DFT results

## Br3CsTi in P63/mmc, +3% biaxial strain in the (0001) plane, other dimensions held
PET-OMat-S (machine-learned potential) results
total energy per atom referenced to zero strain: 4.547 meV atom⁻¹
half-trace of the in-plane stress tensor (compression negative): 0.650 GPa

## ZnCl2 (zinc chloride) in P-3m1
LDA results
calculated E_gap: 4.22 eV

## HgSeTeZn in R3m
PBE results
ΔHf: -0.38 eV per atom

## AlBi2O6Sc in R3
SevenNet-l3i5 (machine-learned potential) results
volume per atom: 12.7 Å³/atom